DFT results

Formula, Symmetry, System, Theory, Result
La3RuAl, Fmmm, -, r²SCAN, ρ 6.678 g cm⁻³; nearest-neighbor distance averaged over all atoms 2.936 angstrom; a-axis lattice constant 6.840 angstrom; b-axis lattice constant 9.700 angstrom; length of lattice vector c 16.33 angstrom; average distance from the Al site to the atoms in its nearest-neighbour shell 2.571 angstrom
Ta2CoSi2, P4/mbm, -, r²SCAN, ρ 11.29 g cm⁻³; nearest-neighbor distance averaged over all atoms 2.402 angstrom; a-axis lattice constant 5.936 angstrom; length of lattice vector c 3.983 angstrom; average distance from the Co site to its 4 nearest neighbors 2.294 angstrom
LuAuAg, I4mm, -, r²SCAN, ρ 13.36 g cm⁻³; nearest-neighbor distance averaged over all atoms 2.943 angstrom; a-axis lattice constant 3.645 angstrom; length of lattice vector c 8.977 angstrom; average distance from the Lu site to its 10 nearest neighbors 2.982 angstrom
Sr2BiI, P4/mmm, "67% unlike-species pairs, P2/m ordering", r²SCAN, ρ 5.345 g cm⁻³; nearest-neighbor distance averaged over all atoms 3.342 angstrom
Ta3Pd2PtIn3, P-62m, -, r²SCAN, ρ 13.52 g cm⁻³; nearest-neighbor distance averaged over all atoms 2.781 angstrom; a-axis lattice constant 7.742 angstrom; length of lattice vector c 3.065 angstrom; average distance from the Ta site to its 13 nearest neighbors 2.980 angstrom
AgNi6Au, P4/mmm, -, GGA-PBEsol, ρ 11.38 g cm⁻³; nearest-neighbor distance averaged over all atoms 2.565 angstrom; a-axis lattice constant 3.635 angstrom; length of lattice vector c 7.252 angstrom; average distance from the Ag site to its 12 nearest neighbors 2.566 angstrom
Sc4ZrS, C2/c, -, r²SCAN, ρ 3.632 g cm⁻³; nearest-neighbor distance averaged over all atoms 2.622 angstrom; a-axis lattice constant 15.23 angstrom; b-axis lattice constant 5.927 angstrom; length of lattice vector c 6.371 angstrom; β angle of the conventional unit cell 105.5 degrees
SnGe3O4, R-3m, -, GGA-PBEsol, ρ 5.719 g cm⁻³; nearest-neighbor distance averaged over all atoms 2.131 angstrom; a-axis lattice constant 2.963 angstrom; length of lattice vector c 45.90 angstrom; average distance from the O site to its 6 nearest neighbors 2.354 angstrom
ScAuGa, Imm2, -, r²SCAN, ρ 9.400 g cm⁻³; nearest-neighbor distance averaged over all atoms 2.683 angstrom; a-axis lattice constant 4.391 angstrom; b-axis lattice constant 6.597 angstrom; length of lattice vector c 7.602 angstrom; shortest interatomic distance involving Au 2.547 angstrom
Na2La2SbCl5, I4/mmm, -, r2SCAN+D3(BJ), ρ 3.064 g cm⁻³; nearest-neighbor distance averaged over all atoms 2.882 angstrom; a-axis lattice constant 6.140 angstrom; length of lattice vector c 17.90 angstrom; average distance from the Sb site to its 6 nearest neighbors 3.114 angstrom
Au2CuAlTe4, Aem2, -, r²SCAN, ρ 7.221 g cm⁻³; nearest-neighbor distance averaged over all atoms 2.613 angstrom; a-axis lattice constant 8.654 angstrom; b-axis lattice constant 8.626 angstrom; length of lattice vector c 12.26 angstrom
Sr3Zr2O7, I4/mmm, -, HSE, ρ 5.175 g cm⁻³; nearest-neighbor distance averaged over all atoms 2.196 angstrom; a-axis lattice constant 4.133 angstrom; length of lattice vector c 20.94 angstrom; average distance from the Zr site to its 6 nearest neighbors 2.072 angstrom